Simulation summary

Calculations on a neutral missing tin atom in ordered Sn0.125Ge0.875 (space group P-4m2) (32-atom cell, Ge-rich growth conditions) with LDA (remark: doubtful: it includes the strain energy of another functional's geometry) yield a formation energy of 3.07 eV. Calculations on a neutral platinum-on-silicon antisite defect (site 4 of 8) in Ti6PtNiSi8 (space group Pm) (supercell size: 32 atoms, reference: pure elements) with PET-OMat-S (machine-learned potential) yield a formation energy of -0.77 eV. Calculations on a neutral Au-on-Ag antisite in Au3Ag2In (space group Pmmn) (24-atom cell, from the pure elements) with r²SCAN+D3(BJ) (remark: doubtful: it includes the strain energy of another functional's geometry) yield a formation energy of -0.07 eV. With LDA, we obtain for a neutral missing tantalum atom (14-fold site) in Ta3Ni2 (space group I4/mmm) (25-atom cell, Ta-rich growth conditions) (remark: doubtful: it includes the strain energy of another functional's geometry) a formation energy of 3.37 eV. With PBEsol+D3(BJ), we obtain for a neutral missing selenium atom (site 2 of 6) in ordered Ga0.5Al0.5Te0.25Se0.75 (space group P3m1) (supercell size: 48 atoms, reference: pure elements) (remark: doubtful: it includes the strain energy of another functional's geometry) a formation energy of 3.13 eV. Calculations on a neutral missing chromium atom (next to 9 Cr and 5 V) in V3Cr5 (space group P4/mmm) (32-atom cell, Cr-rich growth conditions) with r²SCAN+rVV10 yield a formation energy of 3.45 eV. With HSE06, we obtain for a neutral missing germanium atom (site 4 of 6) in ordered Sn0.25Ge0.75 (space group R3m) (32-atom cell, Ge-rich growth conditions) (remark: doubtful: it includes the strain energy of another functional's geometry) a formation energy of 2.78 eV. With HSE06, we obtain for a neutral missing phosphorus atom (site 3 of 3) in In5AlP3As3 (space group P1) (supercell size: 24 atoms, reference: pure elements) (remark: doubtful: it includes the strain energy of another functional's geometry) a formation energy of 3.06 eV. With PBEsol, we obtain for a neutral copper interstitial defect in LiCa2NTe (space group P4/mmm) (supercell size: 30 atoms, reference: pure elements) a formation energy of 2.21 eV. With PBEsol, we obtain for a neutral missing silver atom in RuAgCuO4 (space group Imma) (supercell size: 28 atoms, reference: pure elements) (remark: doubtful) a formation energy of 0.37 eV. Calculations on a neutral yttrium-on-aluminum antisite defect in YAlSn2 (space group P4/mmm) (supercell size: 32 atoms, reference: pure elements) with OFR2 (remark: doubtful: it includes the strain energy of another functional's geometry) yield a formation energy of -1.10 eV. With PET-OMat-S+D3(BJ) (machine-learned potential), we obtain for a neutral missing selenium atom in a sheet of mercury selenide (32-atom cell, Hg-rich growth conditions) a formation energy of 0.87 eV. Calculations on a neutral Mo-on-Zr antisite in ZrMo2N3 (space group P63/mcm) (36-atom cell, from the pure elements) with WC (remark: doubtful: it includes the strain energy of another functional's geometry) yield a formation energy of 1.87 eV. Calculations on a neutral germanium-on-iridium antisite defect (10-fold site) in TiIrGe (space group P-62c) (supercell size: 36 atoms, reference: pure elements) with HSE06 (remark: doubtful: it includes the strain energy of another functional's geometry) yield a formation energy of 2.37 eV. With PBEsol, we obtain for a neutral missing iridium atom (site 2 of 3) in MoIr2Co (space group Amm2) (supercell size: 32 atoms, reference: pure elements) a formation energy of 2.90 eV. With HSE06, we obtain for a neutral indium interstitial in ordered In0.25Ga0.5Al0.25As (space group I-4) (supercell size: 40 atoms, reference: pure elements) (remark: doubtful: it includes the strain energy of another functional's geometry) a formation energy of 4.39 eV.